Computed values

At the r2SCAN+rVV10 level, MoO2Br2 adsorbed on a full inhibitor layer of acetic acid (bound by AcOH + OH* → C2H3O2* + H2O; 3.4 per nm²) on amorphous SiO$_2$ with 4.1 OH/nm² (1.45 nm² cell) (remark: one patch of a glass that a learned potential made; the slab has a lower form) shows a minimum Mo(molecule)–O(inhibitor) distance of 2.32 Å, a height of the precursor Mo atom above the topmost heavy atom of the undisturbed layer of -0.3 Å and a net charge of the adsorbed molecule by Bader charge analysis of -0.02 e. At the r2SCAN+rVV10 level, MoCl5 adsorbed on a full inhibitor layer of acetic acid (bound by AcOH + OH* → C2H3O2* + H2O; 5.4 per nm²) on amorphous Al2O3 with 7.2 OH per nm² (1.11 nm² cell) (remark: one patch of a glass that a learned potential made; the reference layer relaxed to a lower form; the slab has a lower form) shows a minimum Mo(molecule)–O(inhibitor) distance of 2.07 Å, a height of the precursor Mo atom above the topmost heavy atom of the undisturbed layer of 0.7 Å and a net charge of the adsorbed molecule by Bader charge analysis of -0.15 e.